Computed values

r2SCAN+rVV10 run on aniline adsorbed on amorphous SiO2 with 4.1 OH per nm², undissociated, 0.69 molecules/nm² (remark: one small patch, and a learned potential made the glass; the surface is metastable, as it has a lower form) finished: shortest hydrogen bond (O-H···N, from the surface's H to the acceptor) = 1.75 Å, largest change in C-N bond length on adsorption = 0.024 Å
r2SCAN+rVV10 run on HexSH adsorbed on amorphous Si3N4 with 4.3 NH2 and 4.3 NH per nm², undissociated, 0.86 molecules/nm² (remark: one small patch, and a learned potential made the glass; the surface is metastable, as it has a lower form) finished: shortest hydrogen bond (S-H···N, from the adsorbate's H to the acceptor) = 2.12 Å, largest change in S-H bond length on adsorption = 0.019 Å
r2SCAN+rVV10 run on SiH2(NHtBu)2 adsorbed on hydroxylated α-Al2O3(0001), with 15.3 bridging OH per nm², undissociated, 0.73 molecules/nm² finished: shortest hydrogen bond (N-H···O, from the adsorbate's H to the acceptor) = 1.99 Å, largest change in C-N bond length on adsorption = 0.020 Å, largest change in Si-N bond length on adsorption = 0.017 Å, largest change in N-H bond length on adsorption = 0.013 Å
r2SCAN+rVV10 run on NMe3 adsorbed on TiN(111), with a full layer of NH in the places of the next N, undissociated, 1.08 molecules/nm² (remark: an idealized termination) finished: shortest hydrogen bond (N-H···N, from the surface's H to the acceptor) = 1.99 Å
r2SCAN+rVV10 run on benzaldehyde adsorbed on Si(100)-(2×1), with one OH and one H on each dimer, and every OH on the same side of the row, undissociated, 0.85 molecules/nm² (remark: at best metastable, as a reacted form is lower in r2SCAN+rVV10) finished: shortest hydrogen bond (O-H···O, from the surface's H to the acceptor) = 1.78 Å, largest change in C-C bond length on adsorption = -0.023 Å, largest change in C-O bond length on adsorption = 0.021 Å